First-principles data

Compound, Symmetry, Case, Method, Result
YNiGa2, Cmcm, -, r²SCAN, frequency of the highest optical mode at q = 0 neglecting LO–TO splitting 235 1/cm; lowest optical phonon frequency 102 1/cm; frequency ω for in-phase motion of yttrium and its periodic copies 147 1/cm
SrNi₂Si₂, "I4/mmm, #139", "wavelength: 800, thickness: 10", GGA-PBE, lowest of the three principal plasma energies 5.06 eV; power reflection coefficient at 800 nm 63 %; LSPR quality factor −ε′/ε″ (λ = 800 nm) 0.88; L* 69; a* value 4; b* -4